{"formula": "amorphous Hf37Al33Ti30 oxide", "xc": "r²SCAN+rVV10", "remark": "a learned potential made the glass", "density [g/cm³]": 6.186, "Young's modulus [GPa]": 152, "mean coordination of the cations": 5.79, "mean bond length [Å]": 1.989, "formation energy [eV/atom]": -3.44}
{"formula": "melt-quenched amorphous silicon aluminum boron oxynitride (Al/(Si+Al+B) = 0.34, B/(Si+Al+B) = 0.14, N/(N+O) = 0.05)", "xc": "r²SCAN+rVV10", "remark": "a learned potential made the glass", "density [g/cm³]": 2.381, "Young's modulus [GPa]": 80.7, "mean coordination of the cations": 3.95, "mean bond length [Å]": 1.659, "formation energy [eV/atom]": -2.85}